4H-SiC, nearest-neighbor H_i–Ti_Si pair, 4H polytype, charge +1, Cs symmetry, local vibrational mode: the 2nd highest of 2, in a phonon gap / HSE06 at r²SCAN's lattice (remark: its lab check passed, but had no case like this) / vibrational frequency in the harmonic approximation: 730 cm^-1
H2O/Si-terminated CoSi2(111) with an O precoverage of 10.8 nm⁻², cell cross-section 1.12 nm^2 / optB88-vdW//rev-vdW-DF2 (remark: the same calculation in rev-vdW-DF2 missed its lab check on clean surfaces; the surface itself rearranges; the layer rearranges into a lower form than its reference; the layer has a lower arrangement that the search missed; may include a further rebuilding of the surface) / E_ads (negative if bound): -0.87 eV / change in adsorption energy relative to the clean surface (positive = weaker binding): -0.55 eV
dissociative splitting of P2(ads) to 2 P(ads) over Si-terminated Mo3Si (110) / harmonic transition-state theory on RPBE//rev-vdW-DF2 (remark: a bond is so stretched that an adsorbate may be little more than its pieces) / lg(k_fwd/s⁻¹) at 200 °C: 9.8 / lg(k_fwd/s⁻¹) at 300 °C: 10.3 / lg(k_fwd/s⁻¹) at 400 °C: 10.7
TiCl4 on clean Si0.5Ge0.5(100)-p(2×2) with buckled dimers, 0.82 intact molecules per nm² / ωB97M-V//r²SCAN+rVV10 (remark: the same calculation in r2SCAN+rVV10 missed its lab check; its spin isn't that in which it was relaxed; partly dissociated, with a bond stretched by over 18%; one random arrangement of the alloy; at best metastable, as a reacted form is lower in r2SCAN+rVV10) / adsorption energy E_ads (negative = exothermic): -2.09 eV
bare Ru(0001), reaction [C4H10O3P]H* + Hf(NEtMe)4 → [C4H10O3P]Hf(NEtMe)3* + HNEtMe (Hf(NEtMe)4 = tetrakis(ethylmethylamido)hafnium) at a full inhibitor layer of butylphosphonic acid (bound by BuPO3H2 → PC4H10O3* + ½ H2; 5.7 per nm²), less one molecule per cell,, 1.57 nm² cell, gas at 10 Pa / transition-state theory on rev-vdW-DF2//r²SCAN+rVV10 (remark: not checked against measurements; a higher saddle may lie on the way; from a constrained structure, not a true saddle; the reference layer relaxed to a lower form; with estimated vibrations) / Arrhenius activation energy of the reaction from the adsorbed state at 250 °C: 2.07 eV / log10[k(250 °C)/s⁻¹] for the adsorbed precursor state reacting: -10.2 / log10 of the reactive sticking coefficient at 250 °C: -25.8
gas-phase reaction BCl2(NEtMe) → BHCl2 + MeN=CHMe / PBE0-D3(BJ) / magnitude of the imaginary frequency at the transition state: 448 cm^-1 / R_TS(C-H) for bond breaking: 1.769 Å / R_TS(B-N) for bond breaking: 1.587 Å / B-H distance of the forming bond at the TS: 1.270 Å
α-cristobalite SiO2(101) slab terminated by 2.4 Me3SiO and 2.4 OH groups per nm² of surface, C atom (in C2H4O2; bonded to 2 O and C, and to C of the surface) of reacted acetic acid (turned into C3H7O2 (with CH3 from the slab, on Si)), areal coverage of 0.61 per square nanometer / r²SCAN ΔSCF on r²SCAN+rVV10 geometries (remark: not checked against measurements; one of several forms of this termination; other products may be lower) / C 1s core-electron binding energy shift (ΔCEBE) relative to C bound to 2 O and C in an isolated AcOH molecule: -2.19 eV / ΔBE_initial-state(C 1s) vs. C bonded to 2 O and C in AcOH(g): -0.52 eV / final-state contribution to the C 1s core-level shift relative to C bonded to 2 O and C in gas-phase AcOH: -1.67 eV
scission of surface-bound SiH2(CH3)2 into surface-bound SiH2CH3 and CH3 on Mo(110) / rev-vdW-DF2 (remark: not checked against measurements) / reaction energy with each species adsorbed separately: -0.56 eV
organosilicate glass (SiCOH) with CH2 as a quarter of its bridges (modelled as Si32C16O48H32), reaction Si-C + NH3 → Si-NH2 + H-C of one molecule with one Si-C bond, at one 1.88 Å bond picked for a low transition state, with the attacked Si bonded to 1 O and 3 C, and the leaving C to 2 H and 2 Si at angles of 103°, 112° and 120° to the bond / transition-state theory on r²SCAN+rVV10 (remark: not checked against measurements; the glass is a bond-switching model; no tunnelling or back reaction) / log10 of the attempt frequency in s⁻¹ at 900 °C, including the zero-point energy factor: 13.5
amorphous HfO2 with 6.7×10¹⁴ OH/cm², reaction BCl3 → BCl2* + Cl*, simulation cell cross-section 1.19 nm² / optB88-vdW//r²SCAN+rVV10 (remark: r2SCAN+rVV10 missed its lab check on barriers; includes a surface proton's move; one patch of a glass that a learned potential made; other bonds change too) / reaction barrier from the adsorbed state: 0.11 eV
bare Cu(111), HfCl4 adsorbed on a full inhibitor layer of butylamine (bound by BuNH2 → C4H10N* + ½ H2; 6.1 per nm²), 1.48 nm² cell / optB88-vdW//r²SCAN+rVV10 (remark: not checked against measurements) / adsorption energy of the intact molecule, negative when bound: -0.41 eV
the gas-phase reaction SnCl4 + HF → SnFCl3 + HCl / PBE0-D3(BJ) / magnitude of the imaginary frequency at the transition state: 482 cm^-1 / R_TS(F-H) for bond breaking: 1.208 Å / R_TS(Sn-Cl) for bond breaking: 2.663 Å / Cl-H distance of the forming bond at the TS: 1.493 Å / Sn-F distance of the forming bond at the TS: 2.066 Å
gaseous In(tBu)2, name: bis(tert-butyl)indium / ωB97X-D3(BJ) / E_ZPE: 6.564 eV
Ta (space group Im-3m, #229), pure shear stress on the (110) plane in the [1-10] direction / r²SCAN / relative change in shear-plane spacing at 11.2% shear strain: -0.1 % / relative change in shear-plane spacing at 11.8% shear strain: -0.4 % / relative change in shear-plane spacing at 14% shear strain: -0.7 %
monoclinic HfO2(010) between TiN(001) electrodes, O atom (bonded to 4 Hf at 2.13 to 2.46 Å and 1 Ti at 2.30 Å; 2.2 Å into the monoclinic HfO2(010) from the electrode's outer plane) in a stack / r²SCAN ΔSCF (remark: atoms' shifts narrowly missed their lab check; one small model of the interface; the stack has a lower, rebuilt form; the oxide's binding energies are probably too high) / oxygen 1s photoelectron binding energy E_b below the Fermi level, calibrated to one experimental reference line: 531.92 eV
the aqueous cleavage of the Ga-As bond of Ga(OH)2(H2O)-AsH2 (a cluster model of GaAs) by H2SO4, 3 further explicit waters, etchant at 1 mol/L, its parts already together, a path on which the metal first binds the new group / ωB97M-V/SMD//B3LYP-D4 (remark: this method missed its lab check; includes the metal's uptake of water; the metal may hold too few waters) / electronic energy of the entrance-channel complex relative to the separated-reactant asymptote: -115.4 kJ mol⁻¹ / electronic energy of the first transition state relative to the separated reactants (H transfer): -44.1 kJ/mol / electronic energy of the first intermediate relative to the separated reactants (with the bond whole and no new group other than water on the metal): -78.8 kJ/mol / E_elec of the Ga–O bond-forming transition state TS2 relative to the sum of the isolated reactant energies: -71.6 kJ mol⁻¹ / relative electronic energy of intermediate 2 with the bond uncleaved and a new ligand other than water at the metal center (separated reactants = 0): -104.9 kJ mol⁻¹ / electronic energy of TS3 (Ga-As bond cleavage) relative to the separated reactants: -95.9 kJ mol⁻¹
Fe(PF3)⁺ + PF3 + 2e⁻ channel in electron ionization of gas-phase Fe(PF3)2 / r²SCAN-D4//ωB97X-D3(BJ) (remark: not checked against measurements) / minimum energy thermochemically required for the reaction at 0 K: 8.33 eV
TiSi2 (space group Fddd, #70), freestanding 2.98 nm (001) film, 14-atomic-layer slab, axes chosen so that a < b < c / RPBE on rescaled r²SCAN geometries (remark: not checked against measurements) / excess energy with respect to bulk at 0 K: 0.104 eV atom⁻¹ / surface excess energy based on nominal area at 0 K: 1.75 J/m^2
Hf in place of one Cu atom 1.0 Å below the Al-terminated θ-CuAl2(001) surface / RPBE on rescaled rev-vdW-DF2 geometries (remark: the same calculation in rev-vdW-DF2 missed its lab check on pure metals; a whole plane shifted sideways, so it may depend on the slab's size; reference state: a host atom moved far off its site; reference state: metastable, as a structure with a displaced host atom lies lower) / segregation energy relative to the equivalent site 3.5 Å below the surface (negative if this site is favored): -0.76 eV
single Hf atom on bicrystalline freestanding monolayer h-BN, 21.8° tilt boundary, 5-7 ring structure with B-B bonds, adsorbed from above, 96-atom sheet supercell / HSE06+rVV10 on r²SCAN+rVV10 geometries (remark: the cell has a second, opposite boundary) / energy of the highest occupied state referenced to the atom-side vacuum level: -4.00 eV / energy of the lowest unoccupied state referenced to the atom-side vacuum level: -2.65 eV
AuAl (space group P21/m), r2SCAN structure, axes b < a < c / HSE / ⟨v_F⟩: 12.8 ×10⁵ m/s
amorphous In-Ga-Zn oxide (In:Ga:Zn = 3:1:1), O atom (bonded to 4 In and 1 Zn; 2.93 Å from the defect) at an O vacancy holding one H (charge +1; as H on metal; the missing O was bonded to 2 In and 2 Zn; nearest metals Zn at 1.8 Å, In at 2.2 Å, Zn at 2.6 Å, In at 3.1 Å and Ga at 3.1 Å) / r²SCAN (remark: not checked against measurements; a learned potential made the glass; without the cell's charged background, about 0.2 eV higher per unit of positive charge; with the core hole its sign may differ) / initial-state contribution to the O 1s binding energy shift from the average over O atoms in the defect-free film: -0.32 eV / O 1s binding energy shift without final-state effects, relative to the same atom in the absence of the defect: 0.22 eV
gaseous NiBr2, name: nickel dibromide / ωB97M-V//ωB97X-D3(BJ) (remark: a ground state's spin is unsure; spin-contaminated) / energy change of the cation on relaxation from the neutral geometry (with rearrangement): -0.18 eV
amorphous 5:1:6 indium-gallium-zinc oxide, Ga atom (with a share of the trapped electrons; neighbours O at 1.92, 1.93 and 1.94 Å; nearest metal Zn at 2.46 Å; 1.74 Å from the defect) at an O vacancy (charge 0; the missing O was bonded to 1 In, 1 Ga and 1 Zn; nearest metals Zn at 1.5 Å, Ga at 1.7 Å, In at 2.7 Å, Zn at 3.2 Å and Zn at 3.4 Å) / r²SCAN (remark: such values missed their lab check; a learned potential made the glass; it may ionize in a larger cell) / C_Q(⁷¹Ga): -15.6 MHz / EFG tensor asymmetry: 0.82
polycrystalline fcc Ag interconnect line with no liner, depth-to-width ratio 2, at 295 K, specularity p = 0, grain length equal to conductor width / LAK + a Boltzmann-Landauer line model (remark: not checked against measurements; some of the line model's inputs missed their lab checks; the grain boundaries' resistance may not be converged; the grain boundaries' resistance may depend on the cell) / R/L (w_trench = 8 nm): 961 Ω/μm / R/L (w_trench = 10 nm): 514 Ω/μm / R/L (w_trench = 15 nm): 168 Ω/μm / R/L (w_trench = 20 nm): 77.0 Ω/μm / R/L (w_trench = 50 nm): 7.29 Ω/μm
amorphous 3:1:2 indium-gallium-zinc oxide, In atom (bonded to 6 O; 3.87 Å from the defect) at interstitial H (charge -1; as H on metal; nearest metals Ga at 1.7 Å, In at 1.9 Å, Zn at 2.2 Å, Ga at 3.0 Å and In at 3.4 Å) / r²SCAN (remark: such values missed their lab check, which had only other elements; a learned potential made the glass; the structure isn't a minimum in HSE06; usually not the lowest form at this charge) / C_Q (e²qQ/h) of ¹¹⁵In: 179 MHz / EFG tensor asymmetry: 0.15
Ag3Pt (space group Pm-3m, #221) / GGA-PBEsol (remark: not checked against measurements) / electron-phonon mass enhancement parameter λ: 0.133 / transport electron-phonon coupling constant λ_tr: 0.126 / Allen-Dynes logarithmic average phonon frequency: 11.8 meV
gas-phase ion-pair formation e⁻ + TiCp(OMe)3 → TiCp(OMe)2⁺ + OCH3⁻ + e⁻ / r²SCAN-D4//ωB97X-D3(BJ) (remark: not checked against measurements) / minimum energy thermochemically required for the reaction at 0 K: 8.45 eV
a-InGaZnO4 (low density, 5.24 g/cc), O atom (bonded to 1 In, 1 Ga and 2 Zn; 3.99 Å from the defect) at interstitial H (charge -1; as a hydroxyl; nearest metals Zn at 2.7 Å, In at 2.8 Å, Ga at 2.8 Å, In at 3.0 Å and Zn at 3.1 Å) / LAK on r²SCAN geometries (remark: such values missed their lab check; a learned potential made the glass; metals trap two of the electrons, and in HSE06 such forms are almost never as stable as charge +1; includes a lasting rearrangement of the glass) / C_Q(¹⁷O): 1.23 MHz
gaseous Ru(O)H⁻, triplet, anion of: hydridooxoruthenium / ωB97X-D3(BJ) (remark: a ground state's spin is unsure) / vibrational wavenumber in the harmonic approximation (mode 1 out of 3, lowest first): 556 cm^-1 / vibrational wavenumber in the harmonic approximation (mode 2 out of 3, lowest first): 886 cm^-1 / vibrational wavenumber in the harmonic approximation (mode 3 out of 3, lowest first): 1872 cm^-1
gaseous NbCl3, name: niobium trichloride / PBE0-D3(BJ)//ωB97X-D3(BJ) (remark: the singlet is spin-contaminated, so the true gap may differ much) / relative electronic energy of the singlet (triplet = 0): 0.23 eV
WN (space group Pm-3m, #221), Mn_i migration / RPBE on r²SCAN geometries / local magnetic moment on Mn in the transition state: 1.22 Bohr magnetons